First-principles data

Compound; System; Theory; Remark; Core-level F 1s binding energy (from the vacuum level of the adsorbate-free surface, calibrated to one measured line) [eV]
AlN(10-10) (clean surface); "F atom (bonded to Si; one of 2 alike) of intact adsorbed SiF4, coverage 1.08 per nm²"; PBEsol ΔSCF on r2SCAN+rVV10 geometries; "its lab check passed, but had no case like this; at best metastable, as a reacted form is lower; less sure, as electrons probably drifted into a level that the hole pulls down"; 693.81